DFT results

| compound | symmetry | system | theory | remark | result |
|---|---|---|---|---|---|
| Hf2Ti3Ge4 | P21/c | (100) surface, 12.9 Å film | hybrid DFT (HSE06) | - | calculated VBM–CBM gap 0.0 eV |
| Mn2MoWPt2Ni2 | Fmmm, orthorhombic | - | DFT (PBEsol) | doubtful | ρ_calc 14.44 g/cm^3; average nearest-neighbor distance 2.571 angstrom; a-axis length 7.107 angstrom; b-axis lattice constant 7.434 angstrom; c-axis lattice parameter 7.809 angstrom; mean nearest-neighbour (NN) distance of molybdenum for a coordination number of 12 2.635 angstrom |
| La3LuW6O24 | P1, triclinic | - | DFT (r2SCAN) | doubtful | direction-averaged hole mass mh (harmonic mean) 4.217 mₑ |
| ScAlN2 | P2/m, monoclinic | point defect V_N⁰ (site 2 of 4), 48-atom supercell, referenced to the pure elements | hybrid DFT (HSE06) | doubtful: it includes the strain energy of another functional's geometry | formation enthalpy 4.3 eV |
| palmierite-type Ba3Nb2O8 | - | point defect Cs_Ba (4-fold site), substituted fraction x = 1/6 | HLE17 | - | net μ_spin per cell 1 μ_B; maximum spin magnetic moment on a single atom 0.129 μ_B |
| Ba2PtNi | R3m, rhombohedral | - | DFT-LDA | - | density of electronic states g(E) within roughly 0.4 eV on either side of the Fermi level 0.858 states/eV per atom; maximum spin magnetic moment on a single atom 0.000 μ_B |
| HfZr4Se10 | C2/m, monoclinic | - | r2SCAN+D3(BJ) | - | average volume per atom 25 Å^3/atom |
| Ca2LaTaN4 | Pmn2_1, orthorhombic | point defect V_Ta⁰, 32-atom supercell | DFT (PBEsol) | - | net μ_spin per cell 4.98 μ_B; maximum spin magnetic moment on a single atom 0.815 μ_B |
| LaAg3Zn2 | P6/mmm, hexagonal | point defect V_Zn⁰, 36-atom supercell | optPBE-vdW | - | density of electronic states g(E) within roughly 0.4 eV on either side of the Fermi level 0.603 states/eV per atom |
| La3Y2GaSe4 | Cm, monoclinic | - | PET-OMAD-S (machine-learned potential) | - | transverse wave speed cT in a polycrystalline solid 1.977 km/s; Debye temperature (elastic) 221.9 K |
| MnCrAlO4 | Imma, orthorhombic | point defect V_Al⁰, 28-atom supercell | DFT (r2SCAN) | - | net μ_spin per cell 8.998 μ_B; maximum spin magnetic moment on a single atom 4.069 μ_B |
| Pd2Ni(0 0 1) surface | I4/mmm, tetragonal | 16.3 Å thick | DFT (PBEsol) | - | average nearest-neighbor distance 2.561 angstrom; film thickness t from the outermost nuclear positions 14.26 angstrom; shortest nearest-neighbor distance 2.547 angstrom |
| CaIn2Ir4Ge4 | I-42m, tetragonal | - | DFT (PBEsol) | - | elastic constant C44 97.33 GPa; isotropic Poisson ratio (VRH) 0.272; polycrystalline longitudinal elastic wave velocity vl 4.894 km/s; transverse wave speed cT in a polycrystalline solid 2.741 km/s; Debye temperature (elastic) 341.7 K |
| TiTaCu | P4/nmm | (100) surface, 9.5 Å film | DFT (PBEsol) | - | calculated VBM–CBM gap 0.0 eV |
| MnTa2S6 | C2/m, monoclinic | free-standing 2D crystal, 1-layer slab | rVV10 | - | density of electronic states g(E) within roughly 0.2 eV on either side of the Fermi level 0.298 states/eV per atom; spin polarization near the Fermi level -61.31 %; maximum spin magnetic moment on a single atom 1.458 μ_B |
| SnGeTe3(0 1 0) surface | Ima2, orthorhombic | 6.3 Å thick | HSE12 | - | density of electronic states g(E) within roughly 0.2 eV on either side of the Fermi level 0.109 states/eV per atom |